the gas-phase protolysis AlH(CH3)2 + HI → Al(CH3)2I + H2 / ωB97M-V//ωB97X-D3(BJ) / ΔH of reaction at 298 K: -145.6 kJ mol⁻¹ / Gibbs free energy of reaction at 100 °C and 1 bar: -136.1 kJ mol⁻¹ / Gibbs free energy of reaction at 200 °C and 1 bar: -133.7 kJ mol⁻¹ / Gibbs free energy of reaction at 300 °C and 1 bar: -131.5 kJ mol⁻¹ / Gibbs free energy of reaction at 400 °C and 1 bar: -129.3 kJ mol⁻¹